First-principles data

When tetragonal PdSe (palladium(II) selenide) (space group P4₂/m, #84) (+1.5% biaxial strain in the (001) plane) is calculated with PET-OMAD-S (machine-learned potential), the E_strain is 3.309 meV/atom and the average of the two in-plane principal stresses (tension taken as positive) is 1.798 GPa.

We ran GGA-PBEsol on orthorhombic Ta₂Se₅ (space group Cmmm, #65) and found that its density ρ is 6.524 g/cm3, its mean nearest-neighbour distance is 2.488 angstrom, its a is 5.096 angstrom, its unit-cell edge length b is 15.26 angstrom, its c lattice constant is 4.953 angstrom and its average distance from the Se site to its first coordination shell is 2.523 angstrom.